The recoil ejection of Si(NH2) from the surface of rearranged form of α-cristobalite SiO2(101) with NH2 (kick along the outward normal to the group Si(NH2) as a whole, which has 3 Si-O bonds to the surface and whose Si lies 2.35 Å below the highest atom, 1.63 nm² cell at 0 K, one trajectory after a recoil of 25.7 eV) was studied in r²SCAN molecular dynamics, where its gain in potential energy (at 54.18 fs) equals 17.90 eV and its gain in potential energy (at 66.18 fs) equals 19.62 eV.
A complex of tungsten incorporated on the hafnium sublattice and silicon incorporated on the hafnium sublattice (WHf–SiHf) in monoclinic hafnium dioxide (space group P2$_{1}$/c) (net spin 0 μB at charge +2 and 1 μB at charge +1) was studied in r2SCAN, where its mass-weighted displacement ΔQ between the charge states (+2/+1) equals 1.50 amu^½ Å and its largest displacement of an atom between the charge states (+2/+1) equals 0.10 Å.
Within G0W0@ωB97X-D3(BJ)//ωB97X-D3(BJ), gaseous TaO2(OH) (name: hydroxodioxotantalum) (remark: not checked against measurements) is found to have a binding energy of occupied level 7 (counted from the highest, with levels of like energy grouped) of 13.2 eV, a binding energy of occupied level 8 (counted from the highest, with levels of like energy grouped) of 13.7 eV, a binding energy of occupied level 9 (counted from the highest, with levels of like energy grouped) of 17.7 eV, a binding energy of occupied level 10 (counted from the highest, with levels of like energy grouped) of 27.1 eV and a binding energy of occupied level 11 (counted from the highest, with levels of like energy grouped) of 31.2 eV.
A complex of fluorine incorporated on the oxygen sublattice and calcium incorporated on the gallium sublattice (FO–CaGa) in monoclinic gallia (charge +1, spin 1/2, on the O site with 3 Ga at a mean 1.91 Å and the Ga site with 6 O at a mean 2.00 Å, about C1 symmetry, nucleus: Ga with 4 O at 1.80 to 1.90 Å, 1.9 Å from the atom with the most spin) was studied in PBEsol on HSE06 geometries (remark: the isotropic part lacks core polarization), where its isotropic ⁶⁹Ga hyperfine coupling a equals -55.5 MHz and its axial ⁶⁹Ga hyperfine coupling b (A∥ = a + 2b) equals 1.68 MHz.
a shorted capacitor of tetragonal (P4mm) BaTiO3 (001) between Al(001) electrodes (16 cation planes thick, ending in TiO2 below and BaO above, fcc Al strained to fit the film, started as one domain, polarized toward the top interface, polarity named as it started, planes counted from the interface that the polarization points away from) was studied in r²SCAN+rVV10 (remark: not checked against measurements; the film split into two opposed domains, so its polarization and field are only means; an electrode reconstructed), where its density of states at the Fermi level in cation plane 1 equals 0.87 per eV per cation, its density of states at the Fermi level in cation plane 2 equals 0.012 per eV per cation, its density of states at the Fermi level in cation plane 3 equals 0.61 per eV per cation, its density of states at the Fermi level in cation plane 4 equals 0.0080 per eV per cation, its density of states at the Fermi level in cation plane 5 equals 0.61 per eV per cation and its density of states at the Fermi level in cation plane 6 equals 0.0097 per eV per cation.
a wurtzite-structured Zn$_{0.67}$Mg$_{0.33}$O(0001) thin film with ruthenium (0001) top and bottom electrodes shorted together (8 cation planes thick, ordered alloy with zigzag chains of the rarer cation, hcp Ru strained to fit the film, abrupt single-domain model) was studied in LDA on r²SCAN+rVV10 geometries (remark: the same calculation in HSE06 missed its lab check; a band edge is near the Fermi level in r2SCAN+rVV10, so carriers may spill into the film), where its electron barrier (interface that the polarization points away from) equals -0.47 eV, its electron barrier (interface that the polarization points toward) equals 0.48 eV, its hole barrier (interface that the polarization points away from) equals 2.12 eV and its hole barrier (interface that the polarization points toward) equals 1.16 eV.
The [11$\bar{2}$]-oriented open step on the titanium-terminated (111) face of titanium mononitride (space group Fm$\bar{3}$m) (unreconstructed, one layer high, from the vicinal (153) surface with terraces 4.5 Å wide, lowest-energy edge termination in PBEsol at midway chemical potentials, whose least coordinated atom is Ti with 3 neighbours, with 1 more N atom per period than the crystal and its terraces would have) was studied in r²SCAN+rVV10 on rescaled PBEsol geometries (remark: this method missed its lab check; run without spin, though a magnetic state lies lower; the unreconstructed terrace may be unstable against steps), where its step formation energy per period (chemical potentials midway between the pure elements' limits) equals -898 meV, its step formation energy per length (chemical potentials midway between the pure elements' limits) equals -173.2 meV/Å, its step formation energy per period (Ti-rich, at pure Ti's chemical potential) equals 1147 meV and its step formation energy per period (N-rich, at pure N's chemical potential) equals -2944 meV.
Zr-site Be in amorphous ZrB$_{2}$ (mean over sites) was studied in r2SCAN (remark: not checked against measurements; a learned potential made the glass; some hops differ from the host atom's; sites were chosen for an easy hop of the host's atom), where its binding energy to a neighbouring Zr vacancy (positive if they attract) equals 0.19 eV and its activation energy of the vacancy hop relative to Zr's own (barrier difference less binding) equals -1.24 eV.
Within HSE06//r²SCAN+rVV10, a single Au adatom on bare monoclinic ZrO2(-111) (remark: the same calculation in r2SCAN+rVV10 missed its lab check on barriers) is found to have a hopping diffusion barrier in the easiest direction of 0.265 eV and a hopping diffusion barrier in the second easiest direction of 0.323 eV.
Within r²SCAN+rVV10//rev-vdW-DF2, the elementary step SiH$_{2}$Cl$_{2}$* → SiH$_{2}$Cl* + Cl* on NiSi(111) (Ni/Si termination) precovered with 1.9 cyclopentadienyl (Cp) per nm² (1.54 nm² cell) (remark: the same calculation in rev-vdW-DF2 missed its lab check on clean surfaces' barriers; an adsorbed state may be short-lived; getting through the layer probably has a higher barrier; only an estimate, as no saddle converged; the top lies below the separated reactants or products) is found to have an activation barrier from the adsorbed reactant of -0.03 eV.
An O atom (bonded to 1 H at 0.96 Å and 3 Ga at 2.02 to 2.10 Å; bonded to the added H; 1.4 Å into the β-Ga2O3 from the interface) at an O vacancy with added 2 H (charge +2; 0.6 Å into the amorphous Al2O3 from the interface) in a stack of a-Al$_{2}$O$_{3}$ on ($\bar{2}$01)-oriented β-Ga$_{2}$O$_{3}$ was studied in HSE06 ΔSCF (remark: atoms' shifts narrowly missed their lab check; one small model of the interface; the glass has partly ordered; atoms move off their sites), where its core-level O 1s binding-energy shift (relative to the same atom without the defect) equals 1.92 eV.
Within r2SCAN, a complex of tellurium incorporated on the arsenic sublattice and silicon incorporated on the arsenic sublattice (TeAs–SiAs) in zinc-blende gallium(III) arsenide (charge 0, Cs symmetry, local vibrational mode: the 2nd highest of 3) is found to have a harmonic wavenumber of 398 cm-1, a harmonic wavenumber (64-site cell, one k-point) of 403 cm-1 and a harmonic wavenumber (³⁰Si in place of ²⁸Si at the defect's Si) of 388 cm-1.
Within optB88-vdW on rev-vdW-DF2 geometries, an ordered monolayer of the phosphonic acid C6H6F9O3P (R-PO(OH)2 → RPO3H* + ½ H2, R = 1H,1H,2H,2H-perfluorohexyl) on bare Au(111) substrate (3.43 molecules per nm², 1 per cell) (remark: not checked against measurements; noisy by about 0.05 eV; without the herringbone reconstruction) is found to have a work function of the uncoated surface of 5.47 eV.
Si$_{3}$H$_{8}$(ads) → SiH$_{3}$SiHSiH$_{3}$(ads) + H(ads) on NbSi$_{2}$(10$\bar{1}$2) (Si termination, F precoverage 16.3 nm⁻²) (1.53 nm² cell) was studied in harmonic transition-state theory on rev-vdW-DF2 (remark: this method missed its lab check on clean surfaces' barriers; the layer has a lower arrangement that the search missed; the surface itself rearranges; counts from the reactant's rearranged layer; may include a further rebuilding of the surface), where its log10 of the reaction probability per collision from the gas (300 °C, if the layer doesn't block it) equals -10.0.
One H2 molecule in amorphous GeO2 (at one cell's lowest site, centred 2.89 Å from the nearest atom of the undisturbed glass, closest contact H to O 2.75 Å) was studied in r²SCAN on r²SCAN+rVV10 geometries (remark: not checked against measurements; a learned potential made the glass), where its solution energy (from the free gas, negative if bound) equals -0.06 eV.
Within rev-vdW-DF2, an ordered monolayer of the amine C10H6F17N (R-NH2 → RNH2*, R = 1H,1H,2H,2H-perfluorodecyl) on bare Pt(111) substrate (remark: not checked against measurements; a small difference, which magnifies errors) is found to have a reaction energy per added molecule (on going from 2.50 to 3.00 per nm², negative if favourable) of -1.1 eV and a reaction energy per added molecule (on going from 3.00 to 3.75 per nm², negative if favourable) of -1.3 eV.
Magnesium on the silicon site at the undissociated 60° dislocation in elemental silicon (space group Fd$\bar{3}$m) (Burgers vector 1/2⟨110⟩, line along ⟨110⟩, glide plane (111), core structure: glide set, with a 5/7 ring and its core atoms paired along the line, one defect per 15.4 Å of line) was studied in r2SCAN (remark: this method missed its lab check), where its binding energy to the dislocation (positive if they attract, Fermi level 0.21 eV above the valence band) equals 1.85 eV and its binding energy to the dislocation (positive if they attract, Fermi level 0.34 eV above the valence band) equals 1.79 eV.
The [1$\bar{1}$2]-oriented step edge on the (110) face of iridium (space group Fm$\bar{3}$m) (unreconstructed, one layer high) was studied in LDA on rescaled PBEsol geometries (remark: the same calculation in r2SCAN+rVV10 missed its lab check; not converged with the slab's thickness or the k-mesh), where its step formation energy per length (extrapolated to an isolated step from terraces 4.4 to 13.3 Å wide) equals 49.6 meV/Å.
An O atom (bonded to 2 Ga and 1 Zn; 3.37 Å from the defect) at an O vacancy holding one H (charge +1; as H on metal; the missing O was bonded to 1 Ga and 3 Zn; nearest metals Zn at 1.9 Å, Zn at 1.9 Å, Ga at 2.0 Å, Zn at 2.4 Å and Zn at 3.7 Å) in amorphous Ga-Zn oxide (Ga:Zn = 1:1) was studied in r2SCAN (remark: not checked against measurements; a learned potential made the glass; without the cell's charged background, about 0.2 eV higher per unit of positive charge; with the core hole its sign may differ), where its initial-state O 1s binding-energy shift (relative to its element's mean in the defect-free film) equals 0.57 eV and its initial-state O 1s binding-energy shift (relative to the same atom without the defect) equals 0.23 eV.
Within r2SCAN, a Zn atom (bonded to 4 O; 2.95 Å from the defect) at interstitial H (charge -1; as H on metal; nearest metals Zn at 1.6 Å, Zn at 1.8 Å, Zn at 2.7 Å, Zn at 3.0 Å and Ga at 3.1 Å) in amorphous In-Ga-Zn-O (In:Ga:Zn = 1:1:4) (remark: such values missed their lab check; a learned potential made the glass; usually not the lowest form at this charge) is found to have a quadrupole coupling C_Q of ⁶⁷Zn of -14.1 MHz and a field-gradient asymmetry η of 0.66.
A Ga atom (neighbours O at 1.78, 1.84 and 1.95 Å; nearest metal Zn at 2.56 Å; 1.5 Å from the defect) with the most spin in its sphere at an O vacancy with one H 3.7 Å away (charge 0; as H on metal; the missing O was bonded to 3 Ga; the metals nearest to the vacant site are Ga at 1.5 Å, Zn at 2.1 Å, Ga at 2.6 Å, Ga at 3.1 Å and In at 4.0 Å) in amorphous In-Ga-Zn oxide (In:Ga:Zn = 1:4:1) was studied in LAK on r²SCAN geometries (remark: a learned potential made the glass; this form is never the stable one in HSE06), where its net s spin on the atom (in its PAW sphere) equals 0.066 electrons, its net p spin on the atom (in its PAW sphere) equals 0.098 electrons and its net d spin on the atom (in its PAW sphere) equals 0.018 electrons.
Within PBEsol ΔSCF on r²SCAN+rVV10 geometries, a surface Cu atom (bonded to 8 Cu, and to Zn of the adsorbate; level with the adsorbate-free surface's top heavy atom; one of 4 alike) beside the adsorbed product of the step ZnEt2 → ZnEt* + Et* on adsorbate-free Cu(100) (coverage 0.99 per nm²) (remark: its lab check passed, but had no case like this; the product may have lower forms) is found to have a core-level Cu 2p3/2 binding energy (from the Fermi level, calibrated to one measured line) of 932.64 eV and a core-level Cu 2p3/2 binding-energy shift (relative to the substrate's own line) of -0.17 eV.
Within r2SCAN, an O atom (bonded to 4 In; 2.98 Å from the defect) at an O vacancy (charge 0; the missing O was bonded to 3 In; nearest metals In at 1.7 Å, In at 2.3 Å, In at 2.5 Å, In at 3.0 Å and In at 3.2 Å) in amorphous InZnO_x (In/Zn = 2/1) (remark: such values missed their lab check; a learned potential made the glass; the structure isn't a minimum in HSE06) is found to have a quadrupole coupling C_Q of ¹⁷O of -2.57 MHz and a field-gradient asymmetry η of 0.33.
Within r²SCAN+rVV10, a shorted thin-film capacitor of wurtzite-structured Zn$_{0.67}$Mg$_{0.33}$O(0001) with Al-terminated NiAl(001) as top and bottom electrodes (8 cation planes thick, ordered alloy with zigzag chains of the rarer cation, CsCl-type NiAl strained to fit the film, single domain, at the interface that the polarization points toward) (remark: not checked against measurements; an interface reacted; the film reconstructed here) is found to have an areal density of contacts from the film's O to the electrode's Al of 7.3 per nm², a shortest length of contacts from the film's O to the electrode's Al of 1.76 Å, a mean length of contacts from the film's O to the electrode's Al of 1.80 Å, an areal density of contacts from the film's Zn to the electrode's Al of 7.3 per nm², a shortest length of contacts from the film's Zn to the electrode's Al of 2.61 Å and a mean length of contacts from the film's Zn to the electrode's Al of 2.70 Å.
Within r²SCAN+rVV10 on rev-vdW-DF2 geometries, an ordered monolayer of the carboxylic acid C5H10O2 (R-COOH → RCOO* + H*, R = butyl, H* on a surface anion) on unfunctionalized MgO(100) (3.79 molecules per nm², 1 per cell) (remark: this kind of calculation missed its lab check; such changes were mostly too negative) is found to have a change in work function on coating (the step in the vacuum level, with no band bending) of 0.98 eV.
the encounter complex for gas-phase conversion of W(CH$_{3}$)$_{3}$Br$_{2}$ and Al(CH$_{3}$)$_{3}$ into W(CH$_{3}$)$_{4}$Br and Al(CH$_{3}$)$_{2}$Br by ligand exchange (doublet) was studied in PW6B95-D3(BJ)//ωB97X-D3(BJ) (remark: not checked against measurements; strong spin-orbit coupling is left out), where its enthalpy at 298 K relative to the separated reactants equals -42.0 kJ/mol.
The reaction In-O + H2 → In-H + H-O of one molecule with one In-O bond in In$_{2}$O$_{3}$ in the amorphous state (at one 2.13 Å bond picked for a low transition state, with the attacked In bonded to 5 O, and the leaving O to 4 In at angles of 102°, 112° and 141° to the bond, with the molecule beside it, before it reacts) was studied in r²SCAN+rVV10 (remark: a learned potential made the glass; other bonds change too), where its distance from the attacked In to the leaving O equals 3.40 Å, its distance from the attacked In to the molecule's attacking H equals 2.87 Å, its distance from the molecule's attacking H to the transferred H equals 0.76 Å and its distance from the leaving O to the transferred H equals 2.18 Å.
WOF$_{4}$ adsorbed on (112)-oriented, Si-terminated tetragonal WSi$_{2}$ after prior adsorption of 14.5 F atoms/nm² (1.24 nm² cell) was studied in rev-vdW-DF2 (remark: this method missed its lab check on clean surfaces; the surface itself rearranges; the layer has a lower arrangement that the search missed; may include a further rebuilding of the surface), where its adsorption energy (negative if bound) equals -0.51 eV.
the aqueous conversion of [Zn(C3H4N2)2(OH)(H2O)2]⁺ (trigonal bipyramidal, singlet, ligand bound by 2 ring N, protonated at ring N ×2) to [Zn(C3H3N2)(C3H4N2)(H2O)3]⁺ (trigonal bipyramidal, singlet, ligand bound by 2 ring N, protonated at ring N) (balanced by liquid water; ligand, in any protonation state: pyrazole) was studied in r²SCAN-D4/SMD//B3LYP-D4 with no outer waters (remark: not checked against measurements), where its standard Gibbs energy change at 25 °C equals -0.3 kJ/mol.
an isolated slab with 6 metal-atom layers built from bulk antipolar Pbca Hf$_{0.5}$Zr$_{0.5}$O$_{2}$ in the (001) orientation (indexed on a 10.0 × 5.2 × 5.1 Å cell, Hf and Zr in alternate planes, bare, doped with 1 Ge for Hf per 53 Å² cell, dopants in the outermost cation layer) was studied in r²SCAN+rVV10 (remark: not checked against measurements), where its mean change on doping in the bond vectors of cation layer 1 (counted from the face near the dopants) equals 0.68 Å, its mean change on doping in the bond vectors of cation layer 2 (counted from the face near the dopants) equals 0.18 Å, its mean change on doping in the bond vectors of cation layer 3 (counted from the face near the dopants) equals 0.07 Å, its mean change on doping in the bond vectors of cation layer 4 (counted from the face near the dopants) equals 0.03 Å, its mean change on doping in the bond vectors of cation layer 5 (counted from the face near the dopants) equals 0.01 Å and its mean change on doping in the bond vectors of cation layer 6 (counted from the face near the dopants) equals 0.01 Å.
A Zn atom (with a share of the trapped electrons; neighbours O at 2.03 and 2.06 Å; H at 1.72 Å; nearest metal Zn at 2.42 Å; 1.52 Å from the defect) at an O vacancy with one H 2.4 Å away (charge -1; as H on metal; the missing O was bonded to 1 In, 1 Ga and 2 Zn; the metals nearest to the vacant site are Zn at 1.5 Å, Zn at 1.6 Å, In at 2.0 Å, Ga at 3.0 Å and Ga at 3.6 Å) in amorphous In-Ga-Zn-O (In:Ga:Zn = 1:1:2) was studied in LAK on r²SCAN geometries (remark: such values missed their lab check; a learned potential made the glass; it may ionize in a larger cell; metals trap two of the electrons, and in HSE06 such forms are almost never as stable as charge +1; includes a lasting rearrangement of the glass), where its quadrupole coupling C_Q of ⁶⁷Zn equals -13.0 MHz and its field-gradient asymmetry η equals 0.46.
the aqueous conversion of [Sc(H2PO4)2(H2O)4]⁺ (octahedral, singlet, ligand bound by 2 phosphoryl O, protonated at phosphoryl O ×4) to [Sc(H2PO4)2(H2O)5]⁺ (capped trigonal prismatic, singlet, ligand bound by 2 phosphoryl O, protonated at phosphoryl O ×4) (balanced by liquid water; ligand, in any protonation state: phosphate) was studied in r²SCAN-D4/SMD//B3LYP-D4 with no outer waters (remark: not checked against measurements), where its standard Gibbs energy change at 25 °C equals 3.5 kJ/mol.